Calculated properties

At the r²SCAN level, In<sub>2</sub>O<sub>3</sub> (C2/m, monoclinic) (non-spin-polarized) shows a theoretical smallest direct gap of 1.61 eV. When In2O3 (cubic bixbyite, Ia-3) is measured, the optical gap is 3.75 eV.